First-principles data

1. a-In–Ga–Zn–O with cation ratio In:Ga:Zn = 3:1:2, O atom (bonded to 2 In and 1 Ga; 3.61 Å from the defect) at an O vacancy holding one H (charge +1; as H on metal; the missing O was bonded to 2 In and 2 Zn; nearest metals Zn at 1.8 Å, In at 2.1 Å, In at 2.5 Å, Zn at 2.6 Å and In at 3.1 Å): r2SCAN (remark: not checked against measurements; a learned potential made the glass; without the cell's charged background, about 0.2 eV higher per unit of positive charge; with the core hole its sign may differ) initial-state O 1s binding-energy shift (relative to its element's mean in the defect-free film) -0.30 eV, initial-state O 1s binding-energy shift (relative to the same atom without the defect) -0.06 eV
2. amorphous InGaZnO4 (cooled at 3 K/ps), O atom (bonded to 2 In and 1 Ga; 3.91 Å from the defect) at an O vacancy (charge +2; the missing O was bonded to 2 In, 1 Ga and 1 Zn; nearest metals In at 2.4 Å, In at 2.5 Å, Zn at 2.5 Å, Ga at 2.9 Å and Ga at 3.4 Å): r2SCAN (remark: not checked against measurements; a learned potential made the glass; without the cell's charged background, about 0.2 eV higher per unit of positive charge; with the core hole its sign may differ) initial-state O 1s binding-energy shift (relative to its element's mean in the defect-free film) 0.07 eV, initial-state O 1s binding-energy shift (relative to the same atom without the defect) 0.26 eV
3. removal of one bromine atom from an isolated RhOBr2 molecule to leave RhOBr: ωB97M-V//ωB97X-D3(BJ) (remark: not checked against measurements) bond dissociation energy at 0 K 2.12 eV
4. gas-phase dissociative ionization e⁻ + Ru(allyl)I → Ru(allyl)⁺ + I + 2 e⁻: B2GP-PLYP-D3(BJ)//ωB97X-D3(BJ) (remark: not checked against measurements) thermochemical threshold energy at 0 K 9.65 eV
5. amorphous SiO2 with 4.1 Si-CH3 groups/nm², N atom (in a molecule with no bond to the surface; bonded to 2 C and Zr; one of 4 alike) of intact adsorbed Zr(NMe2)4, surface concentration Γ = 0.69 nm⁻²: r²SCAN ΔSCF on r²SCAN+rVV10 geometries (remark: not checked against measurements; one small patch, and a learned potential made the glass) core-level N 1s binding-energy shift (relative to N bonded to 2 C and Zr in gaseous Zr(NMe2)4) -0.67 eV, initial-state part of the N 1s shift (relative to N bonded to 2 C and Zr in gaseous Zr(NMe2)4) -0.12 eV, final-state (screening) part of the N 1s shift (relative to N bonded to 2 C and Zr in gaseous Zr(NMe2)4) -0.55 eV
6. heazlewoodite (Ni3S2), r2SCAN-optimized geometry: r²SCAN + Boltzmann transport with a constant mean free path (remark: this method missed its lab check; the bands' parts of the mean Hall coefficient nearly cancel, so unequal scattering could change even its sign) ordinary weak-field Hall coefficient at 295 K (negative if electron-like) (field along a) -0.593 ×10⁻¹⁰ m³/C, ordinary weak-field Hall coefficient at 295 K (negative if electron-like) (field along c) -1.72 ×10⁻¹⁰ m³/C, ordinary weak-field Hall coefficient at 295 K (negative if electron-like) (averaged over directions) -0.967 ×10⁻¹⁰ m³/C
7. ReH⁻ formation by gas-phase elimination of atomic O from Re(O)H⁻: ωB97M-V//ωB97X-D3(BJ) (remark: not checked against measurements; includes a large, rough spin-orbit shift) dissociation energy at 0 K 6.80 eV
8. bare non-crystalline Al2O3, Cl atom (in Cl2Si; bonded to Si; one of 2 alike) of reacted SiCl4 (split into Cl2Si (on O) and 2 × Cl (on Al)), surface concentration Γ = 0.90 nm⁻²: r²SCAN on r²SCAN+rVV10 geometries (remark: one small patch, and a learned potential made the glass; other products may be lower) Bader charge of Cl (ground state) -0.72 e, Bader charge of Cl (with the core hole, counting its charge) 0.06 e, adsorbate's gain of Bader electrons with the core hole (which overstates the charge transfer) 0.15, range of the initial-state Cl 2p3/2 shifts over the like atoms (highest less lowest) 0.15 eV